DFT results

According to r2SCAN+rVV10, the reaction Mo(PhEt)2 → C16H19Mo* + H* (by C-H scission; Mo(PhEt)2 = bis(ethylbenzene)molybdenum) at a full inhibitor layer of (dimethylamino)trimethylsilane (bound by SiMe3(NMe2) → SiC5H14N* + ½ H2; 2.0 per nm²) on clean W(110) surface (1.48 nm² surface unit cell) (remark: an unconfirmed saddle; other bonds change too; the inhibitors move aside, over an unknown barrier) has a dTS(C–H), reacting atoms of 1.62 Å, a dTS(H–W), reacting atoms of 1.84 Å and a dTS(C–W), reacting atoms of 2.23 Å.
According to LAK on r2SCAN geometries, a Ga atom (bonded to 4 O; 2.21 Å from the defect) at an O vacancy holding one H (charge -1; as H on metal; the missing O was bonded to 3 In and 1 Ga; nearest metals Ga at 1.5 Å, Zn at 1.9 Å, Ga at 2.2 Å, Zn at 3.2 Å and Ga at 3.3 Å) in InGaZnO4 in the amorphous state (remark: such values missed their lab check; a learned potential made the glass; metals trap two of the electrons, and in HSE06 such forms are almost never as stable as charge +1) has a ⁷¹Ga C_Q of 24.5 MHz.
According to RPBE//rev-vdW-DF2, the reaction Ru(cyclo[C(C(CH3)2)CHCHC(CH3)CHCH])* → Ru* + cyclo[C(C(CH3)2)CHCHC(CH3)CHCH]* on Ru(0001) (remark: the barrier may be too low, as DFT didn't follow the whole path) has a reaction barrier measured from the adsorbed reactant of 0.58 eV.
At the ωB97X-D3(BJ) level, gaseous GePhCl3⁺ (doublet, cation of: trichloro(phenyl)germane) shows a zero-point energy of 2.545 eV.